DFT results

At the LAK level, BaCaSi4 (space group Pnma) shows a magnetic moment of 0.0 μB/atom. At the HSE level, ordered Ga₀.₇₅Al₀.₂₅N (space group P6₃mc, No. 186) shows a magnetic moment of 0.0 μB/atom. At the r²SCAN level, YScTi2Fe6Al2 (space group Pm) shows a magnetic moment of 0.0 μB/atom. According to r2SCAN+rVV10, Mg₃SbP (space group R3̄, No. 148) has a magnetic moment of 0.0 μB/atom. At the r²SCAN level, Ti₂AuZnSb₃ (space group Cm, No. 8) shows a magnetic moment of 0.0 μB/atom. According to r²SCAN, MgCrP (space group R3̄m, No. 166) has a magnetic moment of 0.0 μB/atom. At the r2SCAN+U level, Y₃MnO₆ (space group R3̄, No. 148) shows a magnetic moment of 0.4 μB/atom. According to r²SCAN, Ba₃BiSnO₄ (space group P1̄, No. 2) has a magnetic moment of 0.0 μB/atom. At the r2SCAN+U level, Mn₂HfV₂O₆ (space group Pnma, No. 62) shows a magnetic moment of 0.0 μB/atom. At the HSEsol level, K₂Nb₃Br₉ (space group C2/m, No. 12) shows a magnetic moment of 0.0 μB/atom. At the r²SCAN level, Ga₂GeO₅ (space group P2/m, No. 10) shows a magnetic moment of 0.0 μB/atom. At the r2SCAN+rVV10 level, Bi2CoTe5 (space group P-3m1) shows a magnetic moment of 0.0 μB/atom. According to GGA-PBEsol, ZrTiVMn3 (space group P63mc) has a magnetic moment of 0.0 μB/atom. At the r²SCAN level, Be₃CrN₄ (space group Pmn2₁, No. 31) shows a magnetic moment of 0.0 μB/atom. According to r²SCAN, LaVAl₂ (space group Pmmn, No. 59) has a magnetic moment of 0.0 μB/atom. According to r2SCAN+rVV10, Cr2SnSe5 (space group C2) (remark: the magnetic order is undecided) has a magnetic moment of 0.2 μB/atom.